* CsKWO2F4 (space group Cm, no. 8): GGA-PBEsol modulus of rigidity (Hill average) 6.72 GPa, Hill Young's modulus EH 17.46 GPa, maximum zone-centre phonon frequency ω_max of the modelled cell 858.2 cm⁻¹, E_mix (ref. Cs2WO2F4 and K2WO2F4, both C2/m) 8.965 meV atom⁻¹, isotropic Poisson ratio (VRH) 0.300, speed of sound (longitudinal, polycrystalline) 2.227 km/s
* CsRbNiO2 (space group Cmcm): PET-OMat-S (machine-learned potential) modulus of rigidity (Hill average) 10.20 GPa, Hill Young's modulus EH 26.72 GPa, maximum zone-centre phonon frequency ω_max of the modelled cell 761.1 cm⁻¹, E_mix (ref. Cs2NiO2 and Rb2NiO2, both I4/mmm) 7.017 meV atom⁻¹, isotropic Poisson ratio (VRH) 0.310, speed of sound (longitudinal, polycrystalline) 3.031 km/s
* PbMg3Zn2Se6 (space group Cm, no. 8): GGA-PBEsol modulus of rigidity (Hill average) 15.74 GPa, Hill Young's modulus EH 42.84 GPa, maximum zone-centre phonon frequency ω_max of the modelled cell 316.3 cm⁻¹, isotropic Poisson ratio (VRH) 0.360, speed of sound (longitudinal, polycrystalline) 3.794 km/s, polycrystalline transverse sound velocity 1.772 km/s
* GaAlPSb (space group Pmm2): GGA-PBEsol modulus of rigidity (Hill average) 37.25 GPa, Hill Young's modulus EH 94.08 GPa, isotropic Poisson ratio (VRH) 0.263, calculated Vickers hardness (empirical relation) 5.624 GPa, speed of sound (longitudinal, polycrystalline) 5.211 km/s
* NbCuZn (space group Cmcm, no. 63): MACE-MPA-0 (machine-learned potential) modulus of rigidity (Hill average) 48.05 GPa, Hill Young's modulus EH 129.8 GPa, isotropic Poisson ratio (VRH) 0.350, speed of sound (longitudinal, polycrystalline) 5.044 km/s, polycrystalline transverse sound velocity 2.422 km/s, Debye temperature ΘD from the average sound velocity 328.8 K
* Al3BN3Sb (space group P3m1): MACE-MPA-0 (machine-learned potential) (remark: doubtful: the cell is unstable against strain in DFT) modulus of rigidity (Hill average) 27.28 GPa, Hill Young's modulus EH 76.26 GPa, C11 277.2 GPa, C12 152.5 GPa, C13 47.13 GPa, C33 159.8 GPa
* K2PbBiSb (space group Ima2, no. 46): PET-MAD-S 1.6 (machine-learned potential) modulus of rigidity (Hill average) 5.89 GPa, Hill Young's modulus EH 15.33 GPa, maximum zone-centre phonon frequency ω_max of the modelled cell 141.2 cm⁻¹, E_mix (ref. K2PbSb2 and K2PbBi2, both Ibam) 0.369 meV atom⁻¹, isotropic Poisson ratio (VRH) 0.303, speed of sound (longitudinal, polycrystalline) 2.108 km/s
* SrC2-II: r²SCAN modulus of rigidity (Hill average) 16.19 GPa, Hill Young's modulus EH 43.69 GPa, isotropic Poisson ratio (VRH) 0.349, speed of sound (longitudinal, polycrystalline) 4.672 km/s, polycrystalline transverse sound velocity 2.249 km/s
* V4Co4SiGe3 (space group P-43m): GGA-PBEsol modulus of rigidity (Hill average) 99.65 GPa, Hill Young's modulus EH 256.3 GPa, maximum zone-centre phonon frequency ω_max of the modelled cell 384.3 cm⁻¹, E_mix (ref. VCoGe and VCoSi, both F-43m) 0.334 meV atom⁻¹, isotropic Poisson ratio (VRH) 0.286, speed of sound (longitudinal, polycrystalline) 6.827 km/s
* SrMg2Pb2 (space group I4/mmm): PET-MAD-S 1.6 (machine-learned potential) modulus of rigidity (Hill average) 5.60 GPa, Hill Young's modulus EH 15.91 GPa, C11 38.89 GPa, C12 31.56 GPa, C13 28.15 GPa, C33 47.82 GPa
* AgAlGeSe2S2 (space group C2, no. 5): GGA-PBEsol modulus of rigidity (Hill average) 20.62 GPa, Hill Young's modulus EH 52.54 GPa, maximum zone-centre phonon frequency ω_max of the modelled cell 428.6 cm⁻¹, E_mix (ref. AgAlGeSe4 and AgAlGeS4, both I-4) 3.029 meV atom⁻¹, isotropic Poisson ratio (VRH) 0.274, speed of sound (longitudinal, polycrystalline) 3.850 km/s
* Mo2CP (space group P63/mmc): MACE-MPA-0 (machine-learned potential) modulus of rigidity (Hill average) 146.6 GPa, Hill Young's modulus EH 375.2 GPa, C11 453.0 GPa, C12 167.4 GPa, C13 215.3 GPa, C33 456.3 GPa
* BaZnGa (space group P4/nmm): r²SCAN modulus of rigidity (Hill average) 16.29 GPa, Hill Young's modulus EH 40.15 GPa, C11 70.55 GPa, C12 6.85 GPa, C13 17.26 GPa, C33 24.16 GPa
* Sc2NS (space group P63/mmc): PET-OMat-S (machine-learned potential) modulus of rigidity (Hill average) 93.10 GPa, Hill Young's modulus EH 226.9 GPa, C11 247.7 GPa, C12 74.24 GPa, C13 76.22 GPa, C33 261.9 GPa
* AuIn2SbTe2 (space group I-4m2): PET-OMAD-S (machine-learned potential) modulus of rigidity (Hill average) 11.06 GPa, Hill Young's modulus EH 30.72 GPa, C11 69.12 GPa, C12 27.05 GPa, C13 40.62 GPa, C33 57.82 GPa
* MgYAuAg (space group F-43m, no. 216): PET-OMAD-S (machine-learned potential) modulus of rigidity (Hill average) 22.94 GPa, Hill Young's modulus EH 62.82 GPa, C11 105.9 GPa, C12 67.01 GPa, C44 25.64 GPa, isotropic Poisson ratio (VRH) 0.369
* LiZrRuP (space group F-43m, no. 216): PET-OMAD-S (machine-learned potential) modulus of rigidity (Hill average) 53.10 GPa, Hill Young's modulus EH 143.1 GPa, C11 199.0 GPa, C12 134.5 GPa, C44 74.17 GPa, isotropic Poisson ratio (VRH) 0.347
* Ni6FeSb (space group Cmmm): PET-OMat-S (machine-learned potential) modulus of rigidity (Hill average) 62.99 GPa, Hill Young's modulus EH 168.6 GPa, isotropic Poisson ratio (VRH) 0.338, speed of sound (longitudinal, polycrystalline) 5.290 km/s, polycrystalline transverse sound velocity 2.617 km/s, Debye temperature ΘD from the average sound velocity 382.5 K
* Sr2Ca2As2S (space group I4/mmm, no. 139): PET-OMat-S (machine-learned potential) modulus of rigidity (Hill average) 13.11 GPa, Hill Young's modulus EH 35.47 GPa, C11 99.48 GPa, C12 4.29 GPa, C13 13.25 GPa, C33 101.5 GPa
* BeAg2SnS4 (space group I-42m, no. 121): PET-OMat-S (machine-learned potential) modulus of rigidity (Hill average) 23.66 GPa, Hill Young's modulus EH 62.65 GPa, C11 74.42 GPa, C12 50.70 GPa, C13 48.37 GPa, C33 92.01 GPa
* Ta7W (space group Cmmm, no. 65): SevenNet-l3i5 (machine-learned potential) modulus of rigidity (Hill average) 28.70 GPa, Hill Young's modulus EH 82.21 GPa, isotropic Poisson ratio (VRH) 0.432, speed of sound (longitudinal, polycrystalline) 3.801 km/s, polycrystalline transverse sound velocity 1.313 km/s, Debye temperature ΘD from the average sound velocity 169.3 K
* RbCdIrBr6 (space group P312): GGA-PBEsol modulus of rigidity (Hill average) 6.14 GPa, Hill Young's modulus EH 16.24 GPa, C11 32.89 GPa, C12 16.82 GPa, C13 9.70 GPa, C33 14.79 GPa
* YMo2Si2C (space group P4/mmm, no. 123): SevenNet-l3i5 (machine-learned potential) modulus of rigidity (Hill average) 63.67 GPa, Hill Young's modulus EH 171.5 GPa, C11 332.1 GPa, C12 113.2 GPa, C13 129.8 GPa, C33 272.7 GPa
* La2Ag2SiZn (space group P3m1, no. 156): PET-OMat-S (machine-learned potential) modulus of rigidity (Hill average) 19.00 GPa, Hill Young's modulus EH 51.75 GPa, C11 109.7 GPa, C12 59.46 GPa, C13 46.57 GPa, C33 65.34 GPa